Zr₂MgLa (P4mm, tetragonal) was studied in r²SCAN, where its elastic modulus c11 equals 100 GPa, its elastic modulus c12 equals 16.9 GPa, its elastic modulus c13 equals 42.7 GPa, its elastic modulus c33 equals 72.3 GPa, its elastic modulus c44 equals 38.4 GPa and its elastic modulus c66 equals 15.5 GPa. Within r²SCAN, Sc₄SiSe₃ (P2/c, monoclinic) is found to have an elastic modulus c46 of 15.9 GPa. Pd₈SrP₂ (C2/m, monoclinic) was studied in r²SCAN, where its elastic modulus c11 equals 180 GPa, its elastic modulus c12 equals 109 GPa, its elastic modulus c13 equals 126 GPa, its elastic modulus c22 equals 196 GPa, its elastic modulus c23 equals 109 GPa and its elastic modulus c33 equals 201 GPa. Al₅Ir₆Mn (Cmmm, orthorhombic) was studied in r²SCAN, where its elastic modulus c11 equals 430 GPa, its elastic modulus c12 equals 138 GPa, its elastic modulus c13 equals 170 GPa, its elastic modulus c22 equals 432 GPa, its elastic modulus c23 equals 167 GPa and its elastic modulus c33 equals 399 GPa.